Calculated properties

[r2SCAN+rVV10] Nb2MoNi (P4/mmm), (110) surface, 4.5 Å film: D(E) averaged from about 0.2 eV below to about 0.2 eV above E_F = 0.739 states/eV per atom